Simulation summary

[r2SCAN] TiCoCu2 (space group P4/mmm) (remark: doubtful: the cell and its end members may not have kept one structure): energy of mixing ΔE_mix (reference states: TiCu3 and TiCo3, both in space group Pm-3m) = -20.15 meV atom⁻¹